Computed values

compound; case; method; remark; mean energy of the second-lowest minority-spin Mo d level in the conduction band (above the valence band edge) [eV]; bottom of the second-lowest minority-spin Mo d level in the conduction band (above the valence band edge) [eV]; top of the second-lowest minority-spin Mo d level in the conduction band (above the valence band edge) [eV]; filling of the second-lowest minority-spin Mo d level in the conduction band [%]; share on Mo of the second-lowest minority-spin Mo d level in the conduction band [%]
Mo-doped ZnO (P63mc, 2.78% of Zn sites substituted, 1.2×10²¹ cm⁻³); ordered doping, neutral 3m-symmetry centers, lattice parameters constrained to undoped r2SCAN values, excluding spin-orbit coupling; TASK on r2SCAN geometries; "not checked against measurements; dopant states pin the Fermi level, so the carrier count is an estimate"; 5.08; 4.69; 5.25; 0.0; 57